DFT results

## Y2MnRh3Ge4 (P-4m2, no. 115)
r2SCAN results
germanium 4s occupation number per atom: 1.4
occupied Ge 4s band center relative to the Fermi level: -9.29 eV
germanium 4p occupation number per atom: 2.9
occupied Ge 4p band center relative to the Fermi level: -3.48 eV

## CaMg2Au2 (I4/mmm, no. 139)
r2SCAN results
atomic volume: 22.2 Å³/atom

## K3PdSc2O6 (C2/m, no. 12)
r2SCAN shifted to the HSE06 gap results
calculated E_onset − Eg: 0.08 eV
direct absorption edge (α = 10 μm⁻¹): 2.60 eV
direct-transition absorption coefficient α(589 nm): 0.00 per μm
maximum theoretical PV efficiency for a 0.5-micrometer-thick absorber (direct absorption only): 4.0 %

## LaCu2Si (P63/mmc)
r2SCAN results
magnitude of e²qQ/h at the Cu site: 23.3 MHz
highest pure quadrupole resonance frequency of copper: 11.7 MHz

## NaLiF2 (R-3m, no. 166)
r2SCAN results
enthalpy of formation: -3.02 eV/atom

## AgCuOsCl6 (P-31c, no. 163), 189Os Mössbauer effect
r2SCAN results
isomer shift δ at the Os site referred to the iridium-189 source: 1.49 mm/s

## AgNiCoF6 (C2/c, no. 15)
r2SCAN+U results
silver 4d occupation number per atom: 9.9
centre of gravity of the occupied Ag 4d states with respect to the top of the valence band: -0.79 eV
nickel 3d occupation number per atom: 8.1
centre of gravity of the occupied Ni 3d states with respect to the top of the valence band: -2.86 eV
cobalt 3d occupation number per atom: 6.7
centre of gravity of the occupied Co 3d states with respect to the top of the valence band: -5.72 eV

## Er(OH)3 (P6_3/m, no. 176)
r2SCAN results
single-crystal elastic constant C11: 124 GPa
single-crystal elastic constant C12: 51.3 GPa
single-crystal elastic constant C13: 70.0 GPa
single-crystal elastic constant C33: 197 GPa
single-crystal elastic constant C44: 36.9 GPa